Compound & Space group & Case & Theory & Tensile surface stress averaged over directions [N/m] \\
\hline
scandium indium oxide (Sc$_{3}$InO) & Pm-3m & (110) slab, half a plane of Sc termination above ScInO & r2SCAN & 0.7 \\
lanthanum chromium germanide (LaCrGe$_{3}$) & P6$_{3}$/mmc & (0001) slab, half a plane of Cr termination above LaGe$_{3}$ and Cr & r2SCAN & -0.3 \\